Computed values

Within r2SCAN on r2SCAN+rVV10 geometries, an O atom (bonded to C, and to 2 Hf of the surface) of intact adsorbed CO2 on bare (001) surface of monoclinic HfO2 (coverage 0.95 per nm²) (remark: the surface is metastable, as it has a lower form) is found to have a Bader charge of O (ground state) of -1.27 e, a Bader charge of O (with the core hole, counting its charge) of -0.73 e and an adsorbate's gain of Bader electrons with the core hole (which overstates the charge transfer) of 0.37.